According to r2SCAN molecular dynamics, a recoiling N atom in Si2N2O (sinoite structure, axes c < b < a, bonded to 3 Si, 200-atom cell at 0 K, kicked along [-0.36 -1 0.1], 69° from pointing at a bonded neighbour, on a line that passes 0.2 Å from the O atom 4.1 Å ahead) (remark: this method missed its lab check in oxides; from the kinematics of one head-on collision with a free atom) has a minimum H ion energy to give the threshold recoil (for any lasting damage) of 65.5 eV, a minimum He ion energy to give the threshold recoil (for any lasting damage) of 23.7 eV, a minimum B ion energy to give the threshold recoil (for any lasting damage) of 16.7 eV, a minimum F ion energy to give the threshold recoil (for any lasting damage) of 16.8 eV, a minimum Ar ion energy to give the threshold recoil (for any lasting damage) of 21.3 eV and a minimum As ion energy to give the threshold recoil (for any lasting damage) of 30.9 eV.